Simulation summary

compound  case  method  remark  result
thermal MoSi2 ALD (MoBr4 → SiH2I2) on the Si-terminated (10-11) face of hexagonal-phase MoSi2  doses: 10 Pa for 2 s then 100 Pa for 10 s, with 5 s purges  a mean-field microkinetic model on RPBE//rev-vdW-DF2 (worse than guessing on published processes)  this model missed its lab check; growth from the precursor alone may be false; some by-products' volatility is assumed; saturation is unsure, as dense layers rebuild the surface; no growth of MoSi2; that may be false, as this functional puts deposition too far uphill  net areal density of Mo atoms added per cycle at 100 °C 0.00 atoms/nm²; net areal density of Si atoms added per cycle at 100 °C 0.00 atoms/nm²; net areal density of Mo atoms added per cycle at 300 °C -0.020 atoms/nm²; net areal density of Si atoms added per cycle at 300 °C -0.039 atoms/nm²
thermal molybdenum ALD on Mo(321) with (EtC6H5)2Mo pulsed first and HCOOH second  doses: 10 Pa for 2 s then 100 Pa for 10 s, with 5 s purges, PhEt: ethylbenzene  a mean-field microkinetic model on r2SCAN+rVV10//rev-vdW-DF2 (worse than guessing on published processes)  this model missed its lab check; every site acts as a step edge in the model; the precursor already loosens a ligand as it lands; the model has no sink for the precursor's carbon, so any that stays limits growth; saturation is unsure, as dense layers rebuild the surface; no growth of Mo, with solid MoC favoured; that may be false, as this functional puts deposition too far uphill  net areal density of Mo atoms added per cycle at 200 °C 0.032 atoms/nm²